| compound | system | theory | remark | result |
|---|---|---|---|---|
| reaction Cu(hfac)(vtms)* → Cu(hfac)* + vtms* on Al/Cu-terminated θ-CuAl2(101) | hfac: hexafluoroacetylacetonate, vtms: vinyltrimethylsilane, SiC5H12 | rev-vdW-DF2 | this method missed its lab check | activation energy from the adsorbed reactant 0.24 eV; transition-state energy relative to the gas-phase reactant -1.91 eV |
| CH<sub>3</sub>OH* → CH<sub>3</sub>* + OH* on Rh(211) precovered with 5.6 Cl atoms/nm² | 1.07 nm² cell | rev-vdW-DF2 | this method missed its lab check on clean surfaces' barriers | activation energy from the adsorbed reactant 1.88 eV; E<sub>a</sub> of the reverse step, with the products adsorbed apart as the reference 1.66 eV; transition-state energy relative to the gas-phase reactant 1.14 eV; ΔE<sub>a</sub>,app (covered − clean), with gas-phase reference states 0.59 eV |
| the reaction N(CH3)3* → CH3N(CH2)CH3* + H* on Al-terminated NiAl(100) | - | rev-vdW-DF2 | this method missed its lab check | activation energy from the adsorbed reactant 1.11 eV; transition-state energy relative to the gas-phase reactant -0.08 eV |
| the reaction Hf(CH3O)(MeCp)2* → Hf(CH3O)(MeCp)* + (MeCp)* on Si-terminated HfSi(210) (axes b < c < a) | - | optB88-vdW//rev-vdW-DF2 | the same calculation in rev-vdW-DF2 missed its lab check; DFT didn't follow the whole path | activation energy from the adsorbed reactant 0.69 eV |
| dissociation of adsorbed Al(C<sub>2</sub>H<sub>5</sub>)<sub>3</sub> into adsorbed Al(C<sub>2</sub>H<sub>5</sub>)<sub>2</sub> and C<sub>2</sub>H<sub>5</sub> on Al-terminated RuAl(100) with 11.2 preadsorbed F atoms per nm² | 1.07 nm² cell | rev-vdW-DF2 | this method missed its lab check on clean surfaces' barriers; the layer rearranges into a higher form than its reference, and a lower one may exist; it may split as it lands | activation energy from the adsorbed reactant 0.08 eV |
| reaction chd* → cyclo[CH2CHCHCHCHCH]* + H* on Ru(0001) precovered with 1.9 (Cp) per nm² | 1.59 nm² cell, chd: 1,3-cyclohexadiene | RPBE//rev-vdW-DF2 | - | activation energy from the adsorbed reactant 0.20 eV |
| CHNH<sub>2</sub>* → NH<sub>2</sub>* + CH* on Si/Ti-terminated Ti<sub>5</sub>Si<sub>3</sub>(0001) | - | optB88-vdW//rev-vdW-DF2 | the same calculation in rev-vdW-DF2 missed its lab check; the program warned about an electronic state | activation energy from the adsorbed reactant 0.66 eV |
| the reaction SiCl3CH3* → CH3* + SiCl3* on Co/Si-terminated CoSi2(110) | - | RPBE//rev-vdW-DF2 | a lower path, on which other bonds change too, may exist; the reactant is unbound in this method, so this means little | activation energy from the adsorbed reactant 2.11 eV |
| Ir(acac)(CO)* → Ir(CO)* + acac* on Ir(100) | acac: acetylacetonate | optB88-vdW//rev-vdW-DF2 | the same calculation in rev-vdW-DF2 missed its lab check; the saddle is mainly another motion than the bond's breaking | activation energy from the adsorbed reactant 0.60 eV |
| the reaction Mo(CH2CHCH2)Cp(CO)2* → Mo(CH2CHCH)Cp(CO)2* + H* on Mo(110) precovered with 9.1 CO per nm² | 1.75 nm² cell | optB88-vdW//rev-vdW-DF2 | the same calculation in rev-vdW-DF2 missed its lab check on clean surfaces' barriers | activation energy from the adsorbed reactant 0.55 eV; ΔE<sub>a</sub>,app (covered − clean), with gas-phase reference states 1.88 eV |
| Al(iPr-amd)Cl2* → AlCl2* + iPr-amd* on Ni2Al3(10-11) (Al-terminated) | iPr-amd: N,N'-diisopropylacetamidinate | r2SCAN+rVV10//rev-vdW-DF2 | the same calculation in rev-vdW-DF2 missed its lab check | activation energy from the adsorbed reactant 0.78 eV; transition-state energy relative to the gas-phase reactant -1.04 eV |
| elementary step HCHO* → HCO* + H* on D0₂₃-type ZrAl<sub>3</sub>(110) with Al termination | - | r2SCAN+rVV10//rev-vdW-DF2 | the same calculation in rev-vdW-DF2 missed its lab check | activation energy from the adsorbed reactant 1.14 eV; transition-state energy relative to the gas-phase reactant -0.81 eV |
| the reaction Al(C2H5)I2* → Al(C2H5)I* + I* on Al/Cu-terminated η2-CuAl(001) (axes b < c < a) | - | r2SCAN+rVV10//rev-vdW-DF2 | the same calculation in rev-vdW-DF2 missed its lab check | activation energy from the adsorbed reactant 0.35 eV; transition-state energy relative to the gas-phase reactant -2.08 eV |
| decomposition of Al(CH<sub>3</sub>)<sub>2</sub>Cl* to Al(CH<sub>3</sub>)<sub>2</sub>* + Cl* over aluminum-terminated Al<sub>3</sub>Ta(110) with preadsorbed bromine (7.2 atoms/nm²) | 1.4 nm² cell | optB88-vdW//rev-vdW-DF2 | the same calculation in rev-vdW-DF2 missed its lab check on clean surfaces' barriers; the surface itself rearranges; the layer rearranges into a lower form than its reference; the layer has a lower arrangement that the search missed; counts from the reactant's rearranged layer; may include a further rebuilding of the surface | activation energy from the adsorbed reactant 0.60 eV |
| Cp ligand loss from Al(N(CH<sub>3</sub>)<sub>2</sub>)2(Cp)* to give Al(N(CH<sub>3</sub>)<sub>2</sub>)2* and adsorbed Cp on the Al/Ir-terminated (110) surface of IrAl | - | RPBE//rev-vdW-DF2 | an adsorbate's ring lies on the surface, and has nearly left its metal; the barrier may be too low, as DFT didn't follow the whole path | activation energy from the adsorbed reactant 0.43 eV |
| the reaction cyclo[C(CH2CH3)(SiH3)CHCHCHCH]* → (EtCp)* + SiH3* on Ni/Si-terminated NiSi(010) (axes b < a < c) | - | r2SCAN+rVV10//rev-vdW-DF2 | the same calculation in rev-vdW-DF2 missed its lab check | activation energy from the adsorbed reactant 1.44 eV; transition-state energy relative to the gas-phase reactant -1.78 eV |
| reaction Hf(N(CH3)2)4(NH)* → Hf(N(CH3)2)3(NH)* + N(CH3)2* on Hf/N-terminated HfN(100) | - | RPBE//rev-vdW-DF2 | - | activation energy from the adsorbed reactant 0.46 eV |
| reaction Ni(CO)4* → Ni(CO)3* + CO* on Ni-terminated δ-Ni2Si(100) (axes b < a < c) precovered with 2.9 N(CH3)2 per nm² | 1.05 nm² cell | optB88-vdW//rev-vdW-DF2 | the same calculation in rev-vdW-DF2 missed its lab check on clean surfaces' barriers; the layer rearranges into a higher form than its reference, and a lower one may exist; an adsorbed state may be short-lived; it may split as it lands; the saddle is mainly another motion than the bond's breaking | activation energy from the adsorbed reactant 0.00 eV |
| surface reaction WO<sub>2</sub>(ad) → WO(ad) + O(ad) on the Si termination of tetragonal WSi<sub>2</sub>(112) in the presence of preadsorbed Si (16.9 atoms per nm²) | 1.24 nm² cell | rev-vdW-DF2 | this method missed its lab check on clean surfaces' barriers; the surface itself rearranges; an adsorbed state may be short-lived; the layer has a lower arrangement that the search missed | activation energy from the adsorbed reactant 0.02 eV |
| the reaction SiHCl3* → SiCl3* + H* on Si-terminated tetragonal MoSi2(112) precovered with 4.0 N(CH3)2 per nm² | 1.24 nm² cell | r2SCAN+rVV10//rev-vdW-DF2 | the same calculation in rev-vdW-DF2 missed its lab check on clean surfaces' barriers; the barrier may be too low, as DFT didn't follow the whole path | activation energy from the adsorbed reactant 1.15 eV; transition-state energy relative to the gas-phase reactant 0.81 eV |
| reaction RuCl2(CO)3* → RuCl2(CO)2* + CO* on Ru/Si-terminated CsCl-type RuSi(110) precovered with 4.1 I per nm² | 0.97 nm² cell | rev-vdW-DF2 | this method missed its lab check on clean surfaces' barriers | activation energy from the adsorbed reactant 1.48 eV; transition-state energy relative to the gas-phase reactant -0.29 eV |
| CH<sub>3</sub>CH<sub>2</sub>CH<sub>3</sub>* dissociation to CH<sub>3</sub>CH<sub>2</sub>CH<sub>2</sub>* + H* at the (111) surface of platinum | - | r2SCAN+rVV10//rev-vdW-DF2 | the same calculation in rev-vdW-DF2 missed its lab check | activation energy from the adsorbed reactant 0.56 eV; transition-state energy relative to the gas-phase reactant 0.00 eV |